DFT results

[MACE-MPA-0 (machine-learned potential)] Na2Hg in I4/mcm: formation energy = -0.2 eV per atom
[DFT (PBE)] WTaSiN in Pmm2: formation energy = -0.2 eV per atom